DFT results

BiSn2Te2 (R-3m) by r²SCAN -> plasmonic quality factor −ε1/ε2 at 350 nm 2.16, reflectance at 350 nm 79 %, T_vis (daylight, 10 nm thick film) 10 %, polarised reflectance contrast ΔR at 350 nm 0 points